Computed values

With r²SCAN+rVV10, we obtain for CH4 adsorbed on α-cristobalite SiO2(101) with 4.9 F per nm² (coverage 0.61 per nm², intact) a minimum nonbonded H(ads)···O(surf) distance of 2.76 Å and a largest adsorption-induced change in C-H bond length of 0.001 Å.